Computed values

Compound, Space group, Theory, Remark, Result
Ba-Ce-Pd compound BaCePd₂, Pmmn, r2SCAN, the magnetic order is undecided, maximum local magnetic moment 1.02 Bohr magnetons; μ_0M_s 0.13 T; absolute spin polarisation at the Fermi level 20 %; energetic preference for ferromagnetism over the lowest-lying alternative ordering 0.0 meV per magnetic atom
AsMo₇O₃₂Pb₈, P-4, r2SCAN, -, bulk modulus B 74 GPa